According to r²SCAN+U shifted to the HSE06 gap, AgFeP2O7 in P2_1/c has a refractive index at long wavelengths of 1.80, an electronic permittivity of 3.25, a refractive index at 589 nm of 1.85, a birefringence at long wavelengths of 0.022, a birefringence at 589 nm of 0.020 and a Abbe number of 21. At the r²SCAN+rVV10 shifted to the HSE06 gap level, RbNaBeCl4 in P2_1/m shows a refractive index at long wavelengths of 1.63, an electronic permittivity of 2.65, a refractive index at 589 nm of 1.65, a birefringence at long wavelengths of 0.009, a birefringence at 589 nm of 0.009 and a Abbe number of 54. At the r²SCAN+U shifted to the HSE06 gap level, Mg4FeO5 in P-1 shows a refractive index at long wavelengths of 1.80, an electronic permittivity of 3.23, a refractive index at 589 nm of 1.82, a birefringence at long wavelengths of 0.012, a birefringence at 589 nm of 0.014 and a Abbe number of 40. According to r²SCAN+rVV10 shifted to the HSE06 gap, C25H20N2O8 in P1 has a refractive index at long wavelengths of 1.79, an electronic permittivity of 3.19, a refractive index at 589 nm of 1.85, a birefringence at long wavelengths of 0.351, a birefringence at 589 nm of 0.420 and an onset of direct absorption at 1 per μm of 3.06 eV. At the r²SCAN+rVV10 shifted to the HSE06 gap level, chalcopyrite ZnGeSb2 in I-42d shows a refractive index at long wavelengths of 4.01, an electronic permittivity of 16.1, a refractive index at 589 nm of 4.00, a birefringence at long wavelengths of 0.046, a birefringence at 589 nm of 0.607 and an onset of direct absorption at 1 per μm of 0.72 eV. At the r²SCAN+rVV10 shifted to the HSE06 gap level, Rb3TbY2S6 in C2/m shows a refractive index at long wavelengths of 2.14, an electronic permittivity of 4.58, a refractive index at 589 nm of 2.24, a birefringence at long wavelengths of 0.082, a birefringence at 589 nm of 0.102 and a Abbe number of 16. At the r²SCAN+rVV10 shifted to the HSE06 gap level, CsTlNbBr6 in C2/c shows a refractive index at long wavelengths of 2.01, an electronic permittivity of 4.05, a refractive index at 589 nm of 2.02, a birefringence at long wavelengths of 0.153, a birefringence at 589 nm of 0.108 and an onset of direct absorption at 1 per μm of 1.54 eV. At the r²SCAN+U shifted to the HSE06 gap level, MnAl2Sb2(PO4)6 in R-3 shows a refractive index at long wavelengths of 1.64, an electronic permittivity of 2.70, a refractive index at 589 nm of 1.66, a birefringence at long wavelengths of 0.006, a birefringence at 589 nm of 0.006 and a Abbe number of 61. At the r²SCAN+rVV10 shifted to the HSE06 gap level, Cs2Y2PuS6 in C2/m shows a refractive index at long wavelengths of 2.13, an electronic permittivity of 4.52, a refractive index at 589 nm of 2.25, a birefringence at long wavelengths of 0.169, a birefringence at 589 nm of 0.253 and an onset of direct absorption at 1 per μm of 2.30 eV. At the r²SCAN shifted to the HSE06 gap level, Na2LiPS4 in I-42m shows a refractive index at long wavelengths of 2.09, an electronic permittivity of 4.38, a refractive index at 589 nm of 2.16, a birefringence at long wavelengths of 0.045, a birefringence at 589 nm of 0.052 and a Abbe number of 22. At the r²SCAN+rVV10 shifted to the HSE06 gap level, RbErSeS in R3m shows a refractive index at long wavelengths of 2.21, an electronic permittivity of 4.87, a refractive index at 589 nm of 2.32, a birefringence at long wavelengths of 0.089, a birefringence at 589 nm of 0.119 and a Abbe number of 14. According to r²SCAN shifted to the HSE06 gap, KHSi2O5 in Pnma has a refractive index at long wavelengths of 1.51, an electronic permittivity of 2.28, a refractive index at 589 nm of 1.52, a birefringence at long wavelengths of 0.037, a birefringence at 589 nm of 0.038 and a Abbe number of 83. Measurements on KHSi2O5 (phase not stated) find a refractive index of 1.48.